First-principles data

At the r²SCAN level, SrCuAu [P-6m2, no. 187] shows a V/N of 23.8 Å³/atom.
At the GGA-PBE level, calcium diiodide [P-3m1, no. 164] shows a V/N of 46.8 Å³/atom.
According to r²SCAN+U, CsNiInF<sub>6</sub> [F-43m, no. 216] has a V/N of 16.0 Å³/atom.
According to GGA-PBE, hafnium carbodiimide [C2/c, no. 15] has a V/N of 17.1 Å³/atom.